First-principles data

Si(110) surface capped with one H per outermost atom and then modified by adding HF at an areal density of 4.8 nm⁻², recoil ejection of SiF3 from the surface, kick along the outward normal to the group SiF3 as a whole, which has 1 Si-Si bond to the surface and whose Si lies 1.43 Å below the highest atom, 1.25 nm² cell at 0 K, one trajectory after a recoil of 5.905 eV by r2SCAN molecular dynamics -> force pulling the SiF3 back (at 14.8 fs) 1.77 eV/Å, force pulling the SiF3 back (at 29.8 fs) 2.06 eV/Å, force pulling the SiF3 back (at 46.3 fs) 2.13 eV/Å, force pulling the SiF3 back (at 65.8 fs) 1.97 eV/Å, force pulling the SiF3 back (at 91.3 fs) 1.69 eV/Å, force pulling the SiF3 back (at 125.8 fs) 1.62 eV/Å